C12H9NO3S2 (P-1, triclinic)
functional: r2SCAN+rVV10 shifted to the HSE06 gap
refractive index at 589 nm (at 22° from a): 1.60
refractive index at 589 nm (at 32° from b): 2.20
refractive index at 589 nm (at 55° from c): 2.37

NiPtSbO6 (P4_2nm, tetragonal)
functional: r2SCAN+U
resistivity times mean free path along worst axis: 174 ×10⁻¹⁶ Ω m²
spin polarisation of current: -97 %